1. *Mo(NH2)F6 + *H → *Mo(NH2)F5 + *HF over Mo/N-terminated β-phase Mo2N(001): r2SCAN+rVV10//rev-vdW-DF2 (remark: this method puts whole depositions too far uphill; may include the slab's own magnetism) reaction energy (each species adsorbed separately) 0.44 eV
2. cubic tantalum carbide in Fm-3m, randomly distributed substitutional O on C sites, c = 2.9/100 per lattice site, or 6% relative to C sites only: r2SCAN on PBEsol geometries rough share of the projected density of states at the Fermi level (on Ta) 86 %, rough share of the projected density of states at the Fermi level (on C) 13 %, rough share of the projected density of states at the Fermi level (on O) 1 %
3. gas-phase reaction InCl2(hmds) → InCl2 + hmds, hmds: bis(trimethylsilyl)amido: PBE0-D3(BJ) (remark: not checked against measurements) bond dissociation enthalpy at 298 K 308.7 kJ/mol, reaction entropy at 298 K and 1 bar 206 J/(mol K)
4. the reaction HCHO* → HCO* + H* on Si-terminated NiSi2(111): r2SCAN+rVV10//rev-vdW-DF2 (remark: not checked against measurements) reaction energy (each species adsorbed separately) 0.49 eV
5. clean Mo(110), reaction HfCpCl3 → C5H4Cl3Hf* + H* (by C-H scission; HfCpCl3 = trichloro(cyclopentadienyl)hafnium), lateral cell area: 1.12 nm²: rev-vdW-DF2//r2SCAN+rVV10 (remark: not checked against measurements; other bonds change too) reaction energy (from the separated reactants to the adsorbed products, with the surface annealed) -3.19 eV
6. amorphous SiO2 with a surface OH density of 4.1 nm⁻², Si atom (in a molecule with no bond to the surface; bonded to N and 3 C) of intact adsorbed trimethyl(pyrrolidino)silane, surface concentration Γ = 0.69 nm⁻²: HSE06 ΔSCF on r2SCAN+rVV10 geometries (remark: its lab check passed, but had no case like this; one small patch, and a learned potential made the glass; the surface is metastable, as it has a lower form; at best metastable, as a reacted form is lower) core-level Si 2p3/2 binding energy (from the vacuum level of the adsorbate-free surface, calibrated to one measured line) 106.40 eV, core-level Si 2p3/2 binding-energy shift (relative to the substrate's own line) -2.51 eV
7. two-atom system of uncharged Sc and Bi in free space, lowest state found, referenced to the free atoms: scalar-relativistic Hartree-Fock (remark: not checked against measurements; lacks spin-orbit coupling, which matters here) interaction energy (1.1 Å apart) 142.2 eV, interaction energy (1.2 Å apart) 98.89 eV, interaction energy (1.3 Å apart) 69.17 eV, interaction energy (1.4 Å apart) 48.22 eV, interaction energy (1.5 Å apart) 33.90 eV, interaction energy (1.6 Å apart) 24.09 eV
8. monoclinic gallium oxide, substitutional Li impurity at the Ga site paired with a substitutional N impurity at the O site, energetically preferred configuration in each charge state: hybrid DFT (HSE06) (remark: the supercell may bias an open shell's anisotropy; not checked against measurements) transition level above the valence band top at a hydrostatic volume change of -1.5% (+3/+2) 1.795 eV, transition level above the valence band top at a hydrostatic volume change of +1.5% (+3/+2) 1.943 eV, transition level above the valence band top at -2% biaxial strain in the (001) plane (+3/+2) 1.819 eV, transition level above the valence band top at +2% biaxial strain in the (001) plane (+3/+2) 1.848 eV, transition level above the valence band top at -1% strain under uniaxial stress along [100] (+3/+2) 1.879 eV, transition level above the valence band top at +1% strain under uniaxial stress along [100] (+3/+2) 1.857 eV
9. amorphous Ga-Zn oxide (Ga:Zn = 1:1), O atom (bonded to 1 Ga and 2 Zn at 1.76 to 1.97 Å), defect-free, quenched sample 2: DFT (r2SCAN) (remark: such values missed their lab check; a learned potential made the glass) quadrupole coupling C_Q of ¹⁷O 4.35 MHz, field-gradient asymmetry η 0.41
10. Si(110):H, one H on each top Si atom, after substituting Cl for 4.8 H per nm², reaction H(surface) + 1/2 Cl2(g) → Cl(surface) + 1/2 H2(g), lateral cell area of 1.25 nm²: r2SCAN+rVV10 (remark: this method missed its lab check on metals) mean reaction energy (from zero up to this coverage) -1.77 eV
11. beta-Si3N4 in P63/m, interstitial Si, net spin 1 μB at charge -1 and 0 μB at charge -2: DFT (r2SCAN) (remark: such values missed their lab check) emission width at 0 K (hole capture at charge -2) 0.52 eV
12. reaction BCl* + H* → HCl* + B* on Cu(111): rev-vdW-DF2 (remark: not checked against measurements) reaction energy (each species adsorbed separately) 2.17 eV
13. interstitial H in amorphous In-Ga oxide (In:Ga = 1:5), 180-atom sample no. 7: DFT (r2SCAN) (remark: a learned potential made the glass; the activation energy is too high, to judge by measurements) long-range migration barrier from the deepest site (charge +1) 1.29 eV
14. hydroxylated α-Al2O3(0001) surface with 15.3 bridging OH groups per nm², surface O atom (bonded to 2 Al, and to Al of the adsorbate; accepting an H bond from O; level with the adsorbate-free surface's top heavy atom) beside the adsorbed product of the step O-H* + AlMe3 → O-AlMe2* + CH4, surface concentration Γ = 0.73 nm⁻²: PBEsol ΔSCF on r2SCAN+rVV10 geometries (remark: its lab check passed, but had no case like this; the product may have lower forms) core-level O 1s binding energy (from the vacuum level of the adsorbate-free surface, calibrated to one measured line) 533.90 eV, core-level O 1s binding-energy shift (relative to the substrate's own line) -0.44 eV
15. gas-phase dissociative electron attachment e⁻ + YCl2(SMe) → YCl(SMe) + Cl⁻: B2GP-PLYP-D3(BJ)//ωB97X-D3(BJ) (remark: not checked against measurements) thermochemical threshold energy at 0 K 1.79 eV
16. an isolated pair of neutral V and In atoms, lowest electronic state found, head-on collision, by centre-of-mass energy: scalar-relativistic LDA (remark: not checked against measurements) distance of closest approach (at 1000 eV) 0.605 Å, distance of closest approach (at 3000 eV) 0.4217 Å
17. an O vacancy holding one H in amorphous In-Ga-Zn oxide (In:Ga:Zn = 3:1:2), charge -1, with H bonded to Zn at 1.67 Å, In at 1.96 Å, and 2.42 Å from the nearest O: DFT (r2SCAN) (remark: a learned potential made the glass; this method's wavenumbers just missed their lab check) highest harmonic wavenumber of H 1365 cm-1, Bader charge of H -0.48 e
18. La-doped wurtzite GaN with La on 33.3% of cation sites, (0001) epitaxial film, +1% biaxial strain, alloy modeled by one Ga32La16N48 SQS: DFT (PBEsol) (remark: the same calculation in r2SCAN+rVV10 missed its lab check) optical permittivity perpendicular to c 7.62, optical permittivity along c 7.54
19. dissociation of adsorbed CF3C(O)CC(CF3)O into adsorbed CF2C(O)CC(CF3)O and F on Ir(211): harmonic transition-state theory on optB88-vdW//rev-vdW-DF2 (remark: the same calculation in rev-vdW-DF2 missed its lab check on barriers) log10 of the forward rate constant in s⁻¹ (200 °C) 4.5, log10 of the forward rate constant in s⁻¹ (300 °C) 6.0, log10 of the forward rate constant in s⁻¹ (400 °C) 7.0, log10 of the backward rate constant in s⁻¹ (300 °C, per site at unit coverages) 1.6
20. a-In-Ga-O (cation ratio In:Ga = 3:1), H atom (neighbours Ga at 1.57 Å (which has 3 O); nearest O at 2.71 and 2.86 Å) at an O vacancy holding one H (charge +1; as H on metal; the missing O was bonded to 2 In and 1 Ga; nearest metals Ga at 1.8 Å, In at 2.6 Å, In at 2.6 Å, Ga at 2.9 Å and In at 3.6 Å): DFT (r2SCAN) (remark: such values missed their lab check, which had only other elements; a learned potential made the glass) quadrupole coupling C_Q of ²H 0.071 MHz, field-gradient asymmetry η 0.14
21. aqueous conversion of [MoO3(C2O4)]²⁻ (distorted trigonal bipyramidal, singlet, ligand bound by 2 carboxyl O) to [MoO2(C2O4)(OH)2]²⁻ (octahedral, singlet, ligand bound by 2 carboxyl O), balanced by liquid water; ligand, in any protonation state: oxalate: LC-ωPBE-D3(BJ)/SMD//B3LYP-D4 with no outer waters (remark: not checked against measurements) standard Gibbs energy change at 25 °C 15.5 kJ/mol
22. Cu native-oxide surrogate, Cu2O(100) with 5.6 bridging OH per square nanometer, reaction O-[C4H12NSi]* + MoCl5 → O-MoCl4* + [C4H12NSi]Cl at a full inhibitor layer of bis(dimethylamino)dimethylsilane (bound by SiMe2(NMe2)2 + H* → SiC4H12N* + C2H7N; 1.4 per nm²), less one molecule per cell,, lateral cell area: 1.43 nm²: r2SCAN+rVV10 Bader charge of the reacting O atom at the transition state -1.23 e, Bader charge of the reacting Si atom at the transition state 2.98 e, Bader charge of the reacting Mo atom at the transition state 1.87 e, Bader charge of the reacting Cl atom at the transition state -0.64 e
23. Re in P63/mmc, Cu on Re's site: RPBE on r2SCAN geometries (remark: not checked against measurements) solution energy (against bulk Cu) 0.75 eV
24. gas-phase ion-pair formation e⁻ + NbCl4(NHMe) → NbCl4⁻ + NHMe⁺ (rearranged) + e⁻: ωB97M-V//ωB97X-D3(BJ) (remark: not checked against measurements; far from the other functionals) thermochemical threshold energy at 0 K 5.76 eV
25. bare Ru(0001), ordered monolayer of the alkyne C6H10 (R-C≡CH → RCC* + ½ H2, R = butyl), 3.97 molecules per nm², 1 per cell: optB88-vdW on rev-vdW-DF2 geometries (remark: not checked against measurements; noisy by about 0.05 eV) work function of the uncoated surface 5.32 eV
26. gaseous Ir(MeCp)(CO), name: carbonyl(methylcyclopentadienyl)iridium: binary-encounter-Bethe (BEB) theory on Hartree-Fock orbitals with an ωB97M-V threshold (remark: not checked against measurements; Hartree-Fock's electronic state may differ from DFT's; a ground state's spin is unsure) total electron-impact ionization cross section at 50 eV 19.9 Å², total electron-impact ionization cross section at 70 eV 21.2 Å², total electron-impact ionization cross section at 100 eV 20.9 Å², total electron-impact ionization cross section at 200 eV 16.9 Å², total electron-impact ionization cross section at 500 eV 10.1 Å², total electron-impact ionization cross section at 1000 eV 6.14 Å²
27. loss of Br⁻ from BCl2Br on gas-phase electron attachment to leave neutral BCl2: CCSD(T)//ωB97X-D3(BJ) (remark: not checked against measurements) thermochemical threshold energy at 0 K 0.97 eV
28. wurtzite AlN doped with 16.7% In on the cation sites, with the dopants aligned in continuous columns along the c axis, Al40In8N48 cell relaxed to zero stress, spatially uniform P reversal passing through the layered hexagonal configuration: DFT (PBEsol) (remark: the same calculation in r2SCAN+rVV10 missed its lab check; real films switch at far lower fields) intrinsic coercive field from the path's steepest slope (forward) 34.2 MV/cm, intrinsic coercive field from the path's steepest slope (backward) 34.2 MV/cm
29. otherwise H-covered Si(001)-2×1, reaction Cl* + H* → HCl(g) (recombinative desorption) at the two atoms of one dimer (Si-Cl and Sn-H), 2.36 nm² cell: transition-state theory on HSE06-D3(BJ)//r2SCAN+rVV10 with a ωB97M-V cluster correction (remark: r2SCAN+rVV10 missed its lab check on barriers; the products lie above the transition state) log10 of the rate constant of crossing the barrier in s⁻¹ (400 °C) -3.1, log10 of the rate constant of crossing the barrier in s⁻¹ (600 °C) 0.6, log10 of the rate constant of crossing the barrier in s⁻¹ (800 °C) 3.0, log10 of the rate constant of crossing the barrier in s⁻¹ (1000 °C) 4.6
30. dangling bond on an O atom bonded to two Al, near the interface between amorphous Al2O3 and 1L WSe2, distance from interface 1 into the amorphous Al2O3: 1.3 Å: r2SCAN+rVV10 (remark: one site in one model; shallow levels aren't counted; a metastable neutral radical may be missing) stable charge across the gap of monolayer WSe2 -1 e
31. restructured a-Ta2O5 with OH groups after adsorption of 6.3 HF molecules per nm², lateral cell area of 1.27 nm²: r2SCAN+rVV10 (remark: a rebuilt layer, which a real surface needn't reach; one patch of a glass that a learned potential made) mean Bader charge before the modification (surface O bonded to 1 H of the added atoms) -1.20 e, mean Bader charge after the modification (surface O bonded to 1 H of the added atoms) -1.24 e, mean length of the intact back bonds to Ta before the modification (surface O bonded to 1 H of the added atoms) 1.937 Å, mean length of the intact back bonds to Ta after the modification (surface O bonded to 1 H of the added atoms) 2.114 Å
32. aqueous reaction CH3C(O)OOH + H16Si10 (SMILES [SiH2]1[SiH]2[SiH2][SiH]3[SiH2][SiH]1[SiH2][SiH]([SiH2]2)[SiH2]3) → CH3COOH + H16OSi10 (SMILES O[SiH]1[SiH]2[SiH2][SiH]3[SiH2][SiH]([SiH2]2)[SiH2][SiH]1[SiH2]3), solutes in molecular (undissociated) form, 1 M in pure water, implicit solvation only: r2SCAN-D4/SMD//B3LYP-D4 (remark: checked against only a few measurements) Gibbs energy of reaction at 25 °C -391.3 kJ/mol